r²SCAN-L predicts that trigonal Ga₂AlNAs₂ (space group P3m1, trigonal) has a density of states within about 0.4 eV of the Fermi level of 0.084 states/eV per atom.
rMS-RPBEl predicts that the Arᵢ⁰ defect in hexagonal SrPt₅ (space group P6/mmm, hexagonal) (36-atom cell) has a density of states within about 0.4 eV of the Fermi level of 0.663 states/eV per atom.
hybrid DFT (HSE06) predicts that Si substituting for C in Hf4GaGeC2 (space group P-6m2) (1 in 8) has a density of states within about 0.4 eV of the Fermi level of 0.283 states/eV per atom.
DFT (PBEsol) predicts that the Mn_Ti defect in hexagonal TiCoSi (space group P6̄2m, hexagonal) (1 in 9) has a density of states within about 0.4 eV of the Fermi level of 0.736 states/eV per atom, a spin polarisation near the Fermi level of -2.14 %, a net spin moment of the cell of 2.457 μB and a largest spin moment on one atom of 2.328 μB.
r²SCAN+SOC predicts that the V_Bi⁰ defect in trigonal Sc₆PtBi₂ (space group P31m, trigonal) (27-atom cell) has a density of states within about 0.4 eV of the Fermi level of 1.122 states/eV per atom.
v2-sregTM predicts that the N_S defect (4-fold site) in hexagonal Ag₂V₃S₆Te (space group P6̄2m, hexagonal) (16.7% N) has a density of states within about 0.4 eV of the Fermi level of 0.501 states/eV per atom.
N12 predicts that the I_Se defect in 1T-VSe₂ (space group P3̄m1, trigonal) (1 in 18) has a density of states within about 0.4 eV of the Fermi level of 0.740 states/eV per atom, a spin polarisation near the Fermi level of 9.64 %, a net spin moment of the cell of 2.387 μB and a largest spin moment on one atom of 0.602 μB.
OFR2 predicts that the Na_Ti defect (6-fold site) in hexagonal TiO (space group P6̄2m, hexagonal) (1 in 18) has a density of states within about 0.4 eV of the Fermi level of 0.224 states/eV per atom.
r²SCAN+D3(BJ) gives monoclinic In₃NPSb (space group Cm, monoclinic) a density of states within about 0.4 eV of the Fermi level of 0.119 states/eV per atom.
DFT (PBEsol) predicts that Sr5InGa5 (space group P-6m2) has a density of states within about 0.4 eV of the Fermi level of 0.559 states/eV per atom.
SCAN predicts that hexagonal Sc₂Al (space group P6₃/mmc, hexagonal) has a density of states within about 0.4 eV of the Fermi level of 1.057 states/eV per atom.
DFT (PBEsol) predicts that orthorhombic Hf₃NiGe₂ (space group Pnma, orthorhombic) has a density of states within about 0.4 eV of the Fermi level of 0.587 states/eV per atom.